Simulation summary

Task: estimate the HSE06+D3(BJ) result for monoclinic ordered GeTeS0.5Se0.5 (No. 8).
Answer: ΔE_mix vs. Cm Ge2S3Se and Cm Ge2Te3Se 16.93 meV per atom